[rev-vdW-DF2//r2SCAN+rVV10] amorphous Al2O3 surface with an OH density of 7.2 nm⁻², reaction [C4H4N]* + MoCl5 → Cl* + [C4H4N]MoCl4 at a full inhibitor layer of pyrrole (bound by pyrrole + OH* → C4H4N* + H2O; 2.7 per nm²), less one molecule per cell,, 1.11 nm² cell (remark: not checked against measurements; from a constrained structure, not a true saddle; one patch of a glass that a learned potential made; the slab has a lower form): transition-state energy relative to the separated reactants = -0.85 eV, barrier height measured from the adsorbed state = 0.63 eV
[rev-vdW-DF2//r2SCAN+rVV10] amorphous TiO2 surface with an OH density of 4.1 nm⁻², reaction O-[C4H12NSi]* + HfCl4 → O-HfCl3* + [C4H12NSi]Cl* at a full inhibitor layer of bis(dimethylamino)dimethylsilane (bound by SiMe2(NMe2)2 + H* → SiC4H12N* + C2H7N; 2.0 per nm²), 1.46 nm² cell (remark: not checked against measurements; one patch of a glass that a learned potential made): transition-state energy relative to the separated reactants = 0.00 eV, barrier height measured from the adsorbed state = 0.92 eV, ΔE_rxn (separated reactants → adsorbed products) = -0.52 eV
[HSE06-D3(BJ)//r2SCAN+rVV10 with a ωB97M-V cluster correction] α-cristobalite SiO2(101) with 4.9 single silanols per nm², etch step (*O)SnF3 + HF(g) + H2O(g) → *OH + H2O(g) + SnF4(g) (HF breaking the last Sn-O back bond, with H2O as the proton's relay; once the site has reacted with 2 HF; Sn in place of the reacting Si atom; the site also has a dative bond to *OH), 1.63 nm² cell (remark: r2SCAN+rVV10 missed its lab check on barriers; a barrierless path may exist; a higher saddle may lie on the way; the saddle covers only a later part of the step): transition-state energy relative to the separated reactants = -0.45 eV
[ωB97M-V//r2SCAN+rVV10] amorphous HfO2 surface with an OH density of 6.7 nm⁻², reaction O-H* + HfCp(NMe2)3 → O-Hf(C5H5)(NMe2)2* + HNMe2 (HfCp(NMe2)3 = (cyclopentadienyl)tris(dimethylamido)hafnium) at a full inhibitor layer of butanoic acid (bound by nPrCOOH + OH* → C4H7O2* + H2O; 5.0 per nm²), less one molecule per cell,, 1.19 nm² cell (remark: not checked against measurements; a surface atom is drawn up, over an unknown barrier; an unconfirmed saddle; one patch of a glass that a learned potential made): transition-state energy relative to the separated reactants = 0.78 eV, barrier height measured from the adsorbed state = 1.94 eV, E_TS(inhibited) − E_TS(uninhibited), each at its best site = 2.58 eV
[rev-vdW-DF2//r2SCAN+rVV10] pristine W(110), reaction MoCl5 → MoCl4* + Cl* at a full inhibitor layer of pentanenitrile (bound by BuCN → C5H8N* + ½ H2; 2.7 per nm²), 1.48 nm² cell (remark: not checked against measurements; an unconfirmed saddle; the inhibitors move aside, over an unknown barrier): transition-state energy relative to the separated reactants = -1.40 eV, barrier height measured from the adsorbed state = 0.14 eV, E_TS(inhibited) − E_TS(uninhibited), each at its best site = 4.73 eV
[rev-vdW-DF2//r2SCAN+rVV10] pristine Ru(0001), reaction [C4H7O]* + Hf(NMe2)4 → NMe2* + [C4H7O]Hf(NMe2)3* (Hf(NMe2)4 = tetrakis(dimethylamido)hafnium) at a full inhibitor layer of butanal (bound by butanal → C4H7O* + ½ H2; 3.8 per nm²), less one molecule per cell,, 1.57 nm² cell (remark: not checked against measurements; from a constrained structure, not a true saddle): transition-state energy relative to the separated reactants = 0.00 eV, barrier height measured from the adsorbed state = 0.55 eV
[rev-vdW-DF2//r2SCAN+rVV10] a-Si3N4 with 4.3 NH2/nm² and 4.3 NH/nm², reaction [C2H3O2]* + Ru(cymene)(chd) → [C2H3O2]Ru(cymene)* + chd (Ru(cymene)(chd) = (1,3-cyclohexadiene)(p-cymene)ruthenium) at a full inhibitor layer of acetic acid (bound by AcOH + NH2* → C2H3O2* + NH3; 4.3 per nm²), less one molecule per cell,, 1.16 nm² cell (remark: not checked against measurements; from a constrained structure, not a true saddle; its edge-sharing tetrahedra may be unusually reactive; one patch of a glass that a learned potential made; the slab has a lower form; the true top may be higher): transition-state energy relative to the separated reactants = 2.35 eV, barrier height measured from the adsorbed state = 3.23 eV
[rev-vdW-DF2//r2SCAN+rVV10] hydroxylated wurtzite ZnO(0001), with 5.6 bridging OH per nm², reaction O-H* + MoO2Cl2 → O-MoO2Cl* + HCl (first ligand exchange), 1.08 nm² cell (remark: r2SCAN+rVV10 missed its lab check on barriers; a higher saddle may lie on the way; the polar slab has an unscreened field): transition-state energy relative to the separated reactants = -1.35 eV, E_a,rev (from adsorbed products) = 0.32 eV
[rev-vdW-DF2//r2SCAN+rVV10] unpassivated, adsorbate-free Si(001) surface, 2×1, reaction AsH3(g) → AsH2* + H* (dissociative adsorption; AsH2 goes to the Si atom and H to the P atom) at the two atoms of one dimer (bare Si and bare P), 2.36 nm² cell (remark: r2SCAN+rVV10 missed its lab check on barriers): transition-state energy relative to the separated reactants = 0.04 eV, reverse reaction barrier = 1.59 eV
[rev-vdW-DF2//r2SCAN+rVV10] hydroxylated m-ZrO2(-111) with 4.5 bridging OH/nm², reaction O-H* + MoCl5 → O-MoCl4* + HCl at a full inhibitor layer of acetylacetone (enol) (bound by Hacac + OH* → C5H7O2* + H2O; 3.0 per nm²), 1.33 nm² cell (remark: not checked against measurements; an unconfirmed saddle): transition-state energy relative to the separated reactants = 1.49 eV, E_TS(inhibited) − E_TS(uninhibited), each at its best site = 3.19 eV
[r2SCAN+rVV10] pristine Mo(110), reaction Ru(EtCp)2 → Ru(EtCp)* + EtCp* (Ru(EtCp)2 = bis(ethylcyclopentadienyl)ruthenium), 1.12 nm² cell (remark: this method missed its lab check on barriers; a higher saddle may lie on the way; crowded by its periodic images): transition-state energy relative to the separated reactants = -2.48 eV
[optB88-vdW//r2SCAN+rVV10] pristine Cu(111), reaction Hf(MeCp)2Me(OMe) → Hf(MeCp)2(OMe)* + Me* (Hf(MeCp)2Me(OMe) = methoxo(methyl)bis(methylcyclopentadienyl)hafnium) at a full inhibitor layer of acetylacetone (enol) (bound by Hacac → C5H7O2* + ½ H2; 2.7 per nm²), less one molecule per cell,, 1.48 nm² cell (remark: not checked against measurements; a lower path may exist; from a constrained structure, not a true saddle; the inhibitors move aside, over an unknown barrier): transition-state energy relative to the separated reactants = 0.34 eV, barrier height measured from the adsorbed state = 1.68 eV, E_TS(inhibited) − E_TS(uninhibited), each at its best site = 0.74 eV
[HSE06-D3(BJ)//r2SCAN+rVV10] Cu2O(100) with 5.6 bridging OH per nm² (a model of copper's native oxide), reaction Ru(tmm)(CO)3 → Ru(tmm)(CO)2* + CO (Ru(tmm)(CO)3 = tricarbonyl(trimethylenemethane)ruthenium) at a full inhibitor layer of (dimethylamino)trimethylsilane (bound by SiMe3(NMe2) + H* → SiC3H9* + C2H7N; 2.8 per nm²), 1.43 nm² cell (remark: not checked against measurements; from a constrained structure, not a true saddle): transition-state energy relative to the separated reactants = 3.44 eV, barrier height measured from the adsorbed state = 3.82 eV, E_TS(inhibited) − E_TS(uninhibited), each at its best site = 2.42 eV
[r2SCAN+rVV10] bare (100) face of TiN, reaction Ru(C6H6)(chd) → Ru(chd)* + C6H6* (Ru(C6H6)(chd) = (benzene)(1,3-cyclohexadiene)ruthenium) at a full inhibitor layer of acetic acid (bound by AcOH → C2H3O2* + ½ H2; 5.6 per nm²), 1.78 nm² cell (remark: not checked against measurements; from a constrained structure, not a true saddle): transition-state energy relative to the separated reactants = 5.71 eV, barrier height measured from the adsorbed state = 6.31 eV, E_TS(inhibited) − E_TS(uninhibited), each at its best site = 6.67 eV
[rev-vdW-DF2//r2SCAN+rVV10] pristine Pt(111), reaction [C5H6O2]H* + MoCl5 → [C5H6O2]MoCl4* + HCl at a full inhibitor layer of acetylacetone (enol) (bound by Hacac → C5H7O2* + ½ H2; 2.4 per nm²), 1.67 nm² cell (remark: not checked against measurements): transition-state energy relative to the separated reactants = 0.14 eV, barrier height measured from the adsorbed state = 0.81 eV, ΔE_rxn (separated reactants → adsorbed products) = -0.28 eV, overall energy change of reaction from isolated reactants to isolated products = 0.14 eV
[r2SCAN+rVV10] a-SrTiO3, reaction Ti-O + H2O → Ti-OH + H-O of one molecule with one Ti-O bond, at one 1.87 Å bond picked as typical, with the attacked Ti bonded to 4 O, and the leaving O to 2 Ti and 2 Sr at angles of 89°, 91° and 136° to the bond (remark: barely checked against measurements; a learned potential made the glass; other bonds change too; probably about 0.2 eV too low, to judge by coupled cluster on molecules; the search is unsure in glasses with a metal; leaves out any barrier to the bond's final parting; a higher saddle may lie on the way): barrier height ΔE‡ relative to the infinitely separated molecule and glass = 0.39 eV
[optB88-vdW//r2SCAN+rVV10] amorphous InGaZnO4 with 6.9 OH per nm², reaction O-H* + Ru(tmm)(CO)3 → O-Ru(CO)3(tmm·H)* (Ru(tmm)(CO)3 = tricarbonyl(trimethylenemethane)ruthenium) at a full inhibitor layer of butanethiol (bound by BuSH + OH* → C4H9S* + H2O; 5.2 per nm²), 1.16 nm² cell (remark: not checked against measurements; from a constrained structure, not a true saddle; one patch of a glass that a learned potential made; the slab has a lower form): transition-state energy relative to the separated reactants = 4.30 eV, barrier height measured from the adsorbed state = 5.04 eV, E_TS(inhibited) − E_TS(uninhibited), each at its best site = 4.15 eV